DFT results

* a-Y₂O₃–Nb₂O₅–La₂O₃ (62 mol% Y₂O₃, 22 mol% Nb₂O₅, 16 mol% La₂O₃): r²SCAN with HSE06's shift (remark: a learned potential made the glass) theoretical Tauc bandgap Eg 4.50 eV, refractive index at 633 nm 2.068
* a-ZrO₂-SiO₂-Al₂O₃ (molar ratio 89.7:7.2:3.1): r²SCAN with HSE06's shift (remark: a learned potential made the glass) theoretical Tauc bandgap Eg 5.03 eV, refractive index at 633 nm 2.161
* amorphous Si13Ge5Se82: r²SCAN with HSE06's shift (remark: a learned potential made the glass) refractive index at 1550 nm 2.394
* a-Al₂O₃–HfO₂–Ta₂O₅ (28.4 mol% Al₂O₃, 50.7 mol% HfO₂, 20.9 mol% Ta₂O₅): r²SCAN+rVV10 (remark: a learned potential made the glass) density 7.019 g/cm³, E 124 GPa, avg. CN of cations 5.54, mean bond length ⟨d⟩ 1.975 Å, ΔE_form -3.31 eV atom⁻¹
* a-Nb₂O₅–La₂O₃–TiO₂–SiO₂ (50 mol% Nb₂O₅, 13.9 mol% La₂O₃, 19.7 mol% TiO₂, 16.4 mol% SiO₂): r²SCAN with HSE06's shift (remark: a learned potential made the glass) theoretical Tauc bandgap Eg 4.22 eV, refractive index at 633 nm 2.117
* a-ZrO₂-TiO₂ (molar ratio 63:37): r²SCAN+rVV10 (remark: a learned potential made the glass) density 4.927 g/cm³, E 132 GPa, avg. CN of cations 6.19, mean bond length ⟨d⟩ 2.068 Å, ΔE_form -3.53 eV atom⁻¹
* a-GeO₂-HfO₂ (molar ratio 82:18): r²SCAN+rVV10 (remark: a learned potential made the glass) density 4.773 g/cm³, E 60.5 GPa, avg. CN of cations 4.49, mean bond length ⟨d⟩ 1.837 Å, ΔE_form -2.06 eV atom⁻¹
* a-Te₆₄Sb₂₅Ge₁₁: r²SCAN with HSE06's shift (remark: a learned potential made the glass; this method failed a lab check: Tauc gap, between like materials) theoretical Tauc bandgap Eg 0.584 eV
* a-Hf₀.₆₇Si₀.₂₃Al₀.₁O₁.₁₉N₀.₅₁: r2SCAN (remark: a learned potential made the glass) dielectric constant κ (static) 17.3
* amorphous Si65Y35 oxynitride with 27% N: a learned potential density 3.605 g/cm³, number density (ρN) 76.27 atoms/nm³, cation coordination number (average) 4.90
* a-In₂O₃–ZnO–WO₃ (29.9 mol% In₂O₃, 45.5 mol% ZnO, 24.7 mol% WO₃): r2SCAN (remark: a learned potential made the glass) dielectric constant κ (static) 17.5
* a-Si₀.₈₉La₀.₁₁O₁.₃₉N₀.₃₇: r²SCAN+rVV10 (remark: a learned potential made the glass) density 2.981 g/cm³, E 92.8 GPa, avg. CN of cations 4.21, mean bond length ⟨d⟩ 1.789 Å, ΔE_form -2.59 eV atom⁻¹
* a-SnO₂–MgO–In₂O₃–WO₃ (63 mol% SnO₂, 21.7 mol% MgO, 8.7 mol% In₂O₃, 6.5 mol% WO₃): r²SCAN with HSE06's shift (remark: a learned potential made the glass) theoretical Tauc bandgap Eg 2.95 eV, refractive index at 633 nm 2.013
* a-HfO₂-TiO₂-SiO₂ (molar ratio 51:27:22): r2SCAN (remark: a learned potential made the glass) dielectric constant κ (static) 16.6
* amorphous Si73B16Li11 oxide: r2SCAN (remark: a learned potential made the glass) dielectric constant κ (static) 4.20
* amorphous As38In12Te50: r2SCAN (remark: a learned potential made the glass) dielectric constant κ (static) 22.8
* a-SnO₂–ZnO–WO₃ (45 mol% SnO₂, 40 mol% ZnO, 15 mol% WO₃): r2SCAN (remark: a learned potential made the glass) dielectric constant κ (static) 15.8
* amorphous Ge42As22S27Te9: r2SCAN (remark: a learned potential made the glass) dielectric constant κ (static) 17.9
* amorphous Si24Ga17Se59: r²SCAN with HSE06's shift (remark: a learned potential made the glass) refractive index at 1550 nm 2.418
* a-Te₄₃Se₃₀Ga₁₇Ge₁₀: r²SCAN with HSE06's shift (remark: a learned potential made the glass) refractive index at 1550 nm 3.420
* amorphous Ge45As8Se28Te19: r²SCAN with HSE06's shift (remark: a learned potential made the glass; this method failed a lab check: Tauc gap, between like materials) theoretical Tauc bandgap Eg 0.555 eV
* amorphous La89Al11 oxide: r²SCAN+rVV10 (remark: a learned potential made the glass) density 6.001 g/cm³, E 82.7 GPa, avg. CN of cations 6.15, mean bond length ⟨d⟩ 2.408 Å, ΔE_form -3.62 eV atom⁻¹
* Co₈₂B₁₃Cr₅ metallic glass: r2SCAN (remark: a learned potential made the glass) density 8.414 g/cm³, average coordination number 12.3, mean bond length ⟨d⟩ 2.449 Å, ΔE_form 0.0875 eV atom⁻¹
* amorphous As30Ge29Se41: r²SCAN with HSE06's shift (remark: a learned potential made the glass) refractive index at 1550 nm 3.129
* a-Se₇₃Ge₁₆As₁₁: r²SCAN+rVV10 (remark: a learned potential made the glass) density 4.275 g/cm³, E 14.3 GPa, average coordination number 2.43, mean bond length ⟨d⟩ 2.389 Å, ΔE_form -0.0960 eV atom⁻¹
* a-Ta₂O₅-Nb₂O₅ (molar ratio 84:16): r²SCAN+rVV10 (remark: a learned potential made the glass) density 6.925 g/cm³, E 91.8 GPa, avg. CN of cations 5.65, mean bond length ⟨d⟩ 1.956 Å, ΔE_form -3.00 eV atom⁻¹
* a-Se₅₁Ge₂₇As₂₂: r²SCAN with HSE06's shift (remark: a learned potential made the glass) refractive index at 1550 nm 2.909
* a-Al₂O₃-SiO₂-ZrO₂ (molar ratio 66.7:23.3:10): r2SCAN (remark: a learned potential made the glass) dielectric constant κ (static) 8.60
* a-ZrO₂–Nb₂O₅ (83.7 mol% ZrO₂, 16.3 mol% Nb₂O₅): r²SCAN+rVV10 (remark: a learned potential made the glass) density 5.330 g/cm³, E 124 GPa, avg. CN of cations 6.39, mean bond length ⟨d⟩ 2.094 Å, ΔE_form -3.42 eV atom⁻¹
* a-Al₀.₄₆Si₀.₄₂Ca₀.₁₂O₁.₂₆N₀.₂₆: r²SCAN with HSE06's shift (remark: a learned potential made the glass) theoretical Tauc bandgap Eg 5.69 eV, refractive index at 633 nm 1.682
* a-Bi₂O₃–TeO₂ (37.9 mol% Bi₂O₃, 62.1 mol% TeO₂): r²SCAN+rVV10 (remark: a learned potential made the glass) density 7.256 g/cm³, E 45.6 GPa, avg. CN of cations 4.95, mean bond length ⟨d⟩ 2.205 Å, ΔE_form -1.24 eV atom⁻¹
* a-Ta₂O₅–Y₂O₃–HfO₂ (32.8 mol% Ta₂O₅, 27.2 mol% Y₂O₃, 40 mol% HfO₂): r2SCAN (remark: a learned potential made the glass) dielectric constant κ (static) 18.5